Calculated properties

We ran HISS on Al3As3In2P2 (100) (space group C2) (film 9.1 angstroms in thickness) and found that its electron affinity is 3.33 eV. We ran MS0 on the (010) surface of MgTl2Cl4 (space group C2/m) (9.5 Å film) and found that its electron affinity is 2.86 eV. When Al2O7V2 (001) (space group C2/c) (film 9.7 angstroms in thickness) is calculated with DFT (r2SCAN), the electron affinity is 5.04 eV. We ran vdW-DF2 on BaGeNi (010) (space group Pnma) (film 4.2 angstroms in thickness) and found that its electron affinity is 2.81 eV. When CdInSSb (11-20) (space group R3m) (film 4.4 angstroms in thickness) is calculated with TM, the electron affinity is 3.33 eV. When the (100) surface of LaTiAlGe2 (space group I-4m2) (4.1 Å film) is calculated with DFT (PBEsol), the electron affinity is 4.30 eV. When substitutional mercury on the thallium site in a sheet of CaI3Tl (site fraction 1/6) is calculated with hybrid DFT (HSE06) (remark: doubtful), the electron affinity is 4.63 eV. We ran r2SCAN+rVV10 on a sheet of Hf5S8Se2 (space group C2/m) (1 layer) and found that its electron affinity is 5.04 eV. When Ga2InP2Sb (010) (space group Imm2) (film 8.2 angstroms in thickness) is calculated with hybrid DFT (HSE06), the electron affinity is 3.85 eV. When In2Sc3Te6 (110) (space group C2/m) (film 11.9 angstroms in thickness) is calculated with DFT-LDA, the electron affinity is 4.87 eV. We ran DFT-LDA on a neutral Br-on-Y antisite in a sheet of YBr3 (32-atom cell) and found that its electron affinity is 6.55 eV. We ran HISS on As3In4P (110) (space group Pmn2_1) (film 8.3 angstroms in thickness) and found that its electron affinity is 3.96 eV. We ran HISS+SOC on an isolated sheet of S4SnTe and found that its electron affinity is 4.97 eV. When CLaO (010) (space group C2/m) (film 4.0 angstroms in thickness) is calculated with DFT-LDA, the electron affinity is 1.67 eV. When the (100) surface of Cs2SnBrI3 (space group Immm) (8.6 Å film) is calculated with rMS-RPBEl, the electron affinity is 2.97 eV. We ran LDA+SOC on Ag2CaS2 (11-20) (space group P-3m1) (film 8.3 angstroms in thickness) and found that its electron affinity is 3.91 eV. We ran vdW-DF3-opt1 on I3K2Rb (100) (space group Immm) (film 10.0 angstroms in thickness) and found that its electron affinity is 2.05 eV. When a (110) surface slab of InP (around 10 Å in thickness) is calculated with DFT-LDA, the electron affinity is 4.40 eV. When AsAuTe (010) (space group Cm) (film 6.0 angstroms in thickness) is calculated with HSE03+SOC, the electron affinity is 4.89 eV. We ran TASK on LuNaSe2 (11-20) (space group R-3m) (film 6.0 angstroms in thickness) and found that its electron affinity is 1.89 eV. We ran r2SCAN+rVV10 on GeOSe2Sr (100) (space group P2_12_12_1) (film 4.6 angstroms in thickness) and found that its electron affinity is 2.97 eV. When the (001) surface of CaMgS2 (space group Cmcm) (16.4 Å film) is calculated with rSCAN, the electron affinity is 1.76 eV. We ran hybrid DFT (HSE06) on Ag2GeS2Te (100) (space group Imm2) (film 8.3 angstroms in thickness) and found that its electron affinity is 4.04 eV. We ran hybrid DFT (HSE06) on Te3Ti2 (100) (space group C2/m) (film 12.0 angstroms in thickness) (remark: doubtful) and found that its electron affinity is 4.22 eV.